DFT results

compound; symmetry; functional; shear modulus [GPa]; Young's modulus [GPa]
tetragonal CuMnPo2; P4/nmm; r²SCAN; 8; 21
triclinic TiCuO3; P-1; r²SCAN+U; 63; 163
orthorhombic PdFe2Sb6; Pnnm; r²SCAN+rVV10; 63; 155
tetragonal BaNa2SiO4; I-42m; r²SCAN; 36; 93
MgTe; Fm-3m; r²SCAN+rVV10; 35; 86
cubic CoW2Ti; Fm-3m; PBEsol; 79; 215
tetragonal Mn2PmGe2; I4/mmm; r²SCAN; 56; 136
rhombohedral AlGeTe; R-3m; r²SCAN+rVV10; 21; 52
cubic Ga2RhCo3V2; Pn-3m; r²SCAN; 96; 251
palmierite-type Sr3P2O8; -; r²SCAN; 49; 127
YBi2OsO7; Amm2; r²SCAN; 54; 143
tetragonal Zn2OS; I-42d; r²SCAN; 39; 104
Cu3CdTc4O12; Im-3; r²SCAN+U; 88; 235
Ti2VGa; Cmcm; r²SCAN; 69; 173
rhombohedral Ir2Ba3O9; R-3c; r²SCAN; 32; 85
monoclinic NiTa2H3; Cc; r²SCAN; 96; 251